## α-cristobalite SiO2(101) slab with 4.9 single Si–OH groups per square nanometer of surface, reaction O-GaEt2* + H2O2 → O-GaEt(OEt)* + H2O (oxidant's insertion; following O-H* + GaEt3 → O-GaEt2* + C2H6; the grafted Ga is bonded to one O and one OH of the surface), cell area 1.63 nm²
RPBE//r2SCAN+rVV10 results
remark: not checked against measurements
adsorption energy E_ads of the reactant (negative = exothermic): -0.26 eV
final-state energy with the by-product desorbed, referenced to the isolated reactants: -3.29 eV
ΔE from infinitely separated reactants to infinitely separated products for the best of the sites tested: -3.56 eV
net energy change for adsorption plus surface reaction, starting from separated reactants and excluding product desorption: -3.29 eV
desorption energy of the gaseous byproduct: 0.00 eV

## Si(110) with a single hydrogen atom chemisorbed on each first-layer silicon atom, etch step H2O2(g) → H2O (near the surface, with no covalent bond to it) + O (on the site's own Si and its neighbour Si), with the surface's Si-Si (the named bond) parted (the first reaction of H2O2 near the Si-Si chain bond of (*Si)(*SiH)Si(OH)2; once the site has reacted with 1 H2O), cell area 1.25 nm²
HSE06-D3(BJ)//r2SCAN+rVV10 results
remark: not checked against measurements
adsorption energy E_ads before reaction (negative = exothermic): -0.55 eV
energy of the product state with respect to the non-interacting reactants: -5.42 eV

## Ge(110) with a single hydrogen atom chemisorbed on each first-layer germanium atom, etch step (*Ge)(*GeH)2GeH + N2O(g) → (*Ge)(*GeH)GeH-O-*GeH + N2(g) (N2O inserting O into the Ge-Ge chain bond), cell area 1.36 nm²
HSE06-D3(BJ)//r2SCAN+rVV10 results
remark: not checked against measurements
adsorption energy E_ads before reaction (negative = exothermic): -0.14 eV
ΣE(isolated products) − ΣE(isolated reactants): -2.32 eV